Calculated properties

Compound & Symmetry & Case & Theory & Remark & Result \\
\hline
layered perovskite Sr$_{4}$Ti$_{3}$O$_{10}$ (Ruddlesden-Popper type) with Ca occupying 1 of the Sr sites in every 2 formula units & - & stress-free, space group P1, the ideal Ruddlesden-Popper cell's axes a ≤ b, single domain at 0 K and fixed strain & r²SCAN+rVV10 with PBEsol's Born charges and ε∞ & this method missed its lab check; the cell is polar, so this may be a frozen ferroelectric's response & lowest principal static permittivity 40.8; middle principal static permittivity 168; highest principal static permittivity 229 \\
Si0.5Ge0.5(100)-(2×1), with one H on each dimer atom & - & etch step (*Ge)(*Si)SiF2 + HF(g) + H2O(g) → (*Ge)SiF3 + *SiH + H2O(g) (HF breaking the Si-Si back bond, with H2O as the proton's relay; once the site has reacted with 1 HF), at the Si that starts bonded to F at 1.60, F at 1.61, Si at 2.35 and Ge at 2.39 Å, whose 2.35 Å bond breaks, 1.22 nm² cell & r²SCAN+rVV10 & its k-points omit Γ, so the gap may be too wide; one random arrangement of the alloy & highest occupied level of the slab (before the step, relative to vacuum) -5.23 eV; lowest unoccupied level of the slab (before the step, relative to vacuum) -3.51 eV; highest occupied level of the slab (after the step, with any gaseous product gone, relative to vacuum) -5.34 eV \\
bare Cu(110) & - & ordered monolayer of the phosphonic acid C6H7O3P (R-PO(OH)2 → RPO3H* + ½ H2, R = phenyl), 3.72 molecules per nm², 1 per cell & BEEF-vdW on rev-vdW-DF2 geometries & not checked against measurements; a thicker slab binds a little more weakly & reaction energy per molecule (from the uncoated surface and the gas, negative if favourable) -1.73 eV \\
one niobium atom incorporated on the titanium sublattice of TiSi at 0.8 Å below the Si/Ti-terminated (210) face & - & axes b < c < a & RPBE on rescaled rev-vdW-DF2 geometries & the same calculation in rev-vdW-DF2 missed its lab check on pure metals & substitution energy (Nb taken from solid Nb, Ti returned to solid Ti) 0.13 eV; segregation energy (from the like site 5.1 Å deep, negative if this site is favored) -0.06 eV \\
RhAl (rhodium aluminide) & No. 221 & vacancy-mediated Cd diffusion, on Al's site, paired with a vacancy of Al & r²SCAN & this method missed its lab check & activation energy of diffusion at a fixed vacancy concentration 2.26 eV \\
a regular Hf-O bond near the interface of amorphous HfO2 on monolayer MoS2 & - & 2.1 Å into the amorphous HfO2 from interface 1, total charge 0, reaction: Hf-O + HF → Hf-F + H-O & r²SCAN+rVV10 & one path at one site in one model; the start was held apart, and is no minimum; not checked against measurements & reaction energy (final less initial state) -1.31 eV \\
diamond cubic elemental silicon & - & pair made of a substitutional Au dopant and Li at an interstitial site, charge -2, atom: Li with 1 Au at 2.40 Å and 9 Si at 2.48 to 2.76 Å, part of the defect & HSE06 ΔSCF on r²SCAN geometries & such values missed their lab check, which had only other elements; one k-point can split like atoms by about 0.3 eV & core-level Li 1s binding-energy shift (relative to interstitial Li at charge +1) -1.89 eV \\
structurally distorted (100)-oriented cubic TaN with a bare surface & - & surface Ta atom (bonded to 5 N, and to 2 C of the adsorbate; 0.1 Å below the adsorbate-free surface's top heavy atom; one of 2 alike) beside intact adsorbed dicobalt hexacarbonyl tert-butylacetylene, coverage 0.65 per nm² & r²SCAN ΔSCF on r²SCAN+rVV10 geometries & its lab check passed, but had no case like this; the thin slab distorts; the surface is metastable, as it has a lower form; a lower magnetic state wasn't used; partly dissociated, with a bond stretched by over 18%; the slab is probably too thin, so it may be 0.4 eV off & core-level Ta 4f7/2 binding-energy shift (relative to the substrate's own line) -0.05 eV; initial-state part of the Ta 4f7/2 shift (relative to the substrate's own line) -0.25 eV; final-state (screening) part of the Ta 4f7/2 shift (relative to the substrate's own line) 0.20 eV \\
intact Si–N bond near the interface between Si$_{3}$N$_{4}$ and Si(001) & - & 1.7 Å into the amorphous Si3N4 from interface 2, total charge 0, reaction: among the atoms of Si-N + H2, a step that breaks H-H and forms Si-H and N-H & HSE06 & one path at one site in one model; not checked against measurements & energy of the initial state relative to the neutral site alone and H2 in the gas 0.83 eV; energy of the final state relative to the neutral site alone and H2 in the gas 2.10 eV \\
thermal ALD of Mo2N on Mo/N-terminated β-Mo2N(001) from MoH2Cp2, then (CH3)2NNH2 & - & doses: 10 Pa for 2 s then 100 Pa for 10 s, with 5 s purges & a mean-field microkinetic model on rev-vdW-DF2 (worse than guessing on published processes) & this model missed its lab check; the model lacks some of a nitride's states, so a lack of growth may be false; the precursor already loosens a ligand as it lands; the model has no sink for the precursor's carbon, so any that stays limits growth; no growth of Mo2N, with solid C favoured; that may be false, as this functional puts deposition too far uphill & net Mo growth per cycle (400 °C) 0.00 atoms/nm²; net N growth per cycle (400 °C) 0.011 atoms/nm² \\
Ta diffusion along the Rh(111)/Ti-terminated TiN(111) coincidence interface & - & matched at 16:13 surface cells, rotated by 13.9°, TiN strained by -0.4% and -0.4% & r²SCAN & this method missed its lab check; an idealized interface & energy of the substitutional Ta above the most stable state of Ta there 0.00 eV \\
HI* + F* → HF* + I* on Rh(111) (11.9 F/nm² precoverage) & - & 1.01 nm² cell & harmonic transition-state theory on RPBE//rev-vdW-DF2 & an adsorbed state may be short-lived; the path may rise further; only an estimate, as no saddle converged & log10 of the backward rate constant in s⁻¹ (300 °C, per site at unit coverages) -14.0 \\
perovskite (CaTiO$_{3}$)_8 containing 4 Ca-site Bi and 4 Ti-site Sc & - & one quasi-random cell, stress-free, space group Cc, pseudocubic axes a ≤ b ≤ c & PBEsol on r²SCAN+rVV10 geometries & not checked against measurements & mean Born effective charge of O along a -2.85 e; mean Born effective charge of O along b -2.85 e; mean Born effective charge of O along c -2.86 e \\
gas-phase dissociation Hf(OMe)4(SMe2) → Hf(OMe)3(SMe2) + OCH3 & - & - & PBE0-D3(BJ)//ωB97X-D3(BJ) & not checked against measurements & bond dissociation energy at 0 K 4.85 eV \\
amorphous gallium-zinc oxide (1:5 Ga:Zn) & - & Ga atom (neighbours O at 1.83, 1.84 and 1.86 Å; H at 1.60 Å; nearest metal Zn at 2.89 Å; 1.6 Å from the defect) at an O vacancy holding one H (charge +1; as H on metal; the missing O was bonded to 1 Ga and 3 Zn; nearest metals Ga at 1.8 Å, Zn at 2.0 Å, Zn at 2.5 Å, Zn at 2.7 Å and Ga at 3.2 Å) & HSE06 ΔSCF on r²SCAN geometries & not checked against measurements; a learned potential made the glass; without the cell's charged background, about 0.2 eV higher per unit of positive charge & core-level Ga 2p binding-energy shift (relative to its element's mean in the defect-free film) 0.45 eV \\
AlAs (110) surface, otherwise clean & - & reaction Ga(CH3)2* → GaCH3* + CH3* (decomposition of an adsorbed fragment; the group's CH3 moves to a surface Al atom that is three or more bonds from its site, and its Ga atom bonds to a surface As atom that is two bonds from its site) at two bonded surface atoms (Al-CH3 and As-Ga(CH3)2), 1.36 nm² cell & transition-state theory on HSE06-D3(BJ)//r²SCAN+rVV10 & r2SCAN+rVV10 missed its lab check on barriers & log10 of the rate constant of crossing the barrier in s⁻¹ (400 °C) 6.8; log10 of the rate constant of crossing the barrier in s⁻¹ (550 °C) 7.9; log10 of the rate constant of crossing the barrier in s⁻¹ (700 °C) 8.6 \\
interstitial O in the subsurface of Ni/Si-terminated NiSi(010) & - & axes b < a < c, the most weakly bound atom of an adsorbed layer of 10.4 O atoms/nm² (6 per cell), with the others left on the surface, most stable site up to 2.15 Å deep & rev-vdW-DF2 & a whole plane shifted sideways, so it may depend on the slab's size; metastable, as a structure with another adatom moved lies lower & largest displacement of a host atom (in the cell, from all its O atoms together) 1.02 Å; strain energy of the host lattice (in the cell, from all its O atoms together) 2.70 eV \\
(0001) face of SiC (4H polytype) bearing one OH per uppermost Si atom & - & Ti atom (in C6H18N3Ti; bonded to 3 N, and to O of the surface) of the adsorbed product of the step O-H* + Ti(NMe2)4 → O-Ti(NMe2)3* + HNMe2, coverage 1.02 per nm² & r²SCAN on r²SCAN+rVV10 geometries & an idealized termination; the product may have lower forms & Bader charge of Ti (ground state) 2.10 e; Bader charge of Ti (with the core hole, counting its charge) 1.84 e; adsorbate's gain of Bader electrons with the core hole (which overstates the charge transfer) 0.28 \\
low-cristobalite SiO$_{2}$(101) with 4.9 single silanol groups per square nanometre & - & reaction O-Cr(acac)2* + H2O → O-Cr(OH)(acac)* + Hacac (co-reactant's ligand exchange; following O-H* + Cr(acac)3 → O-Cr(acac)2* + Hacac; the grafted Cr is bonded to one O and one OH of the surface), 1.63 nm² cell & r²SCAN+rVV10 & not checked against measurements & adsorption energy before reaction (negative if bound) -0.89 eV; reaction energy (from the separated reactants to the separated products) 2.09 eV; reaction energy (from the separated reactants to the separated products, at the best site found) 1.50 eV; reaction energy (from the separated reactants to the adsorbed products, before desorption) 0.20 eV; desorption energy of the gaseous product 1.89 eV \\
monoclinic gallia & - & Se replacing O, on the O site with 3 Ga neighbours at a mean 1.91 Å, net spin 0 μB at charge +4 and 1 μB at charge +3, in a metastable form at charge +4 & HSE06 & it has rearranged away from the named sites; one charge is never the lowest (negative U); an unsure charge correction; the carrier changes its orbital on the way; such barriers missed their lab check, and real ones can be far lower & Marcus capture barrier (electron capture at charge +4) 0.03 eV \\
alpha-Al2O3 & R-3c & Mg on Al's site next to Si on Al's site, charge +1, spin 1/2, about C1 symmetry, nucleus: Mg with 6 O at 1.93 to 2.33 Å, part of the defect, 2.33 Å from the atom with the most spin & r²SCAN on HSE06 geometries & the isotropic part lacks core polarization & isotropic ²⁵Mg hyperfine coupling a 1.94 MHz; axial ²⁵Mg hyperfine coupling b (A∥ = a + 2b) -0.32 MHz \\
N vacancy near the amorphous Al$_{2}$O$_{3}$/amorphous Si$_{3}$N$_{4}$ interface & - & 3.1 Å into the amorphous Si3N4 from interface 2, at a site bonded to 3 Si, Fermi level at the VBM of amorphous Si3N4, against N2 molecules & r²SCAN & one site in one model; the carrier is trapped on other atoms nearby; not checked against measurements & formation energy (charge +2) 2.31 eV \\
amorphous gallium-zinc oxide (1:1 Ga:Zn) & - & O atom (bonded to 2 Ga and 1 Zn; 3.60 Å from the defect) at interstitial H (charge -1; as a hydroxyl; nearest metals Zn at 2.4 Å, Zn at 2.5 Å, Ga at 2.6 Å, Ga at 2.8 Å and Zn at 3.0 Å) & HSE06 on r²SCAN geometries & such values missed their lab check; a learned potential made the glass; metals trap two of the electrons; includes a lasting rearrangement of the glass & quadrupole coupling C_Q of ¹⁷O -4.42 MHz \\
P21/c Hf$_{0.5}$Zr$_{0.5}$O$_{2}$ with 6.25% of the cations replaced by Si and 6.25% by Ce & - & stress-free, one quasi-random Hf14Zr14Si2Ce2O64 cell & HSE06 on r²SCAN+rVV10 geometries & not checked against measurements; the monoclinic phase is strongly distorted & energy relative to the polar Pca21 phase -57.8 meV per formula unit \\
monoclinic HfO2 & P21/c & F on O's site next to Lu on Hf's site, charge +1, spin 1/2, on the O site with 3 Hf at a mean 2.08 Å, about C1 symmetry, nucleus: Hf with 7 O at 2.04 to 2.24 Å, 2.15 Å from the atom with the most spin & r²SCAN on HSE06 geometries & the isotropic part lacks core polarization & isotropic ¹⁷⁷Hf hyperfine coupling a -15.4 MHz; axial ¹⁷⁷Hf hyperfine coupling b (A∥ = a + 2b) -0.66 MHz \\
hexagonal boron nitride & - & pair made of C replacing B and a N vacancy defect, at the measured lattice, charge +1, spin 1/2, about C2v symmetry, nucleus: B with 3 N at 1.42 to 1.44 Å, 4.59 Å from the atom with the most spin & DD-PBE0 on HSE06 geometries & - & isotropic ¹¹B hyperfine coupling a 7.79 MHz; axial ¹¹B hyperfine coupling b (A∥ = a + 2b) 0.96 MHz; quadrupole coupling eQVzz/h of ¹¹B 3.92 MHz; net spin on the atom (in its Voronoi cell) 0.001 electrons \\
unmodified ruthenium (0001) & - & ordered monolayer of the carboxylic acid C7HF5O2 (R-COOH → RCOO* + ½ H2, R = pentafluorophenyl), 3.17 molecules per nm², 2 per cell & r²SCAN+rVV10 on rev-vdW-DF2 geometries & not checked against measurements & reaction energy per molecule (from the uncoated surface and the gas, negative if favourable) -2.05 eV; work function of the uncoated surface 5.18 eV \\
polar orthorhombic (Pca21) Hf0.25Zr0.75O2 with Gd on 6.25% of the cation sites and compensating vacancies on 1.56% of the O sites & - & stress-free, one quasi-random Zr23Hf7Gd2O63 cell, uniform polarization reversal through the tetragonal structure & PBEsol & the same calculation in r2SCAN+rVV10 missed its lab check; real films switch at far lower fields & intrinsic coercive field from the path's steepest slope (forward) 8.6 MV/cm; intrinsic coercive field from the path's steepest slope (backward) 6.3 MV/cm \\
SiH2(NEt2)2 adsorbed on chlorinated rutile TiO2(110), with 2.6 terminal Cl and 2.6 bridging Cl per nm² & - & coverage 0.44 per nm², intact & r²SCAN+rVV10 & the gap nearly closes, so it's sensitive to the cell and method; at best metastable, as a reacted form is lower in r2SCAN+rVV10 & shortest bond from adsorbate H to surface Ti 2.23 Å; largest change in Si-H bond length on adsorption 0.031 Å; largest change in C-N bond length on adsorption 0.010 Å \\
third intermediate in the aqueous cleavage of the Si-N bond of Si(NHSiH3)(NH2)2-NH2 (a cluster model of silicon nitride) by acid hydrolysis with H3O⁺ & - & 3 further explicit waters, etchant at 1 mol/L, associative path; at this point: adduct & B3LYP-D4/C-PCM & - & angle between the new bond and the bond to the leaving group 176 degrees \\
protolysis reaction SnCl4(g) + (CH3)2NNH2(g) → Sn(CH3N(CH3)NH)Cl3(g) + HCl(g) & - & - & PBE0-D3(BJ)//ωB97X-D3(BJ) & - & reaction enthalpy at 298 K 59.8 kJ/mol \\
rutile stannic oxide & - & pair made of N replacing O and Sb replacing Sn, charge +1, spin 1/2, about Cs symmetry, nucleus: O with 1 Sb at 2.01 Å and 2 Sn at 2.09 to 2.13 Å, 2.62 Å from the atom with the most spin & PBEsol on HSE06 geometries & - & isotropic ¹⁷O hyperfine coupling a 4.79 MHz; axial ¹⁷O hyperfine coupling b (A∥ = a + 2b) -2.47 MHz; quadrupole coupling eQVzz/h of ¹⁷O 6.45 MHz; net spin on the atom (in its Voronoi cell) 0.007 electrons \\